DFT results

[rVV10] CdI2-type SnSe2, +2.25% [11-20]/[0001] shear strain (remark: doubtful: it relaxed to a cell whose proportions differ from the given one's by over 8%): strain-induced change in total energy = 0.375 meV/atom, σ_shear = 0.199 GPa